Calculated properties

At the r2SCAN+rVV10 level, C12H14Cl2Te in #2 shows a mean Bader charge (C) of -0.06 e and a mean Bader charge (H) of 0.02 e.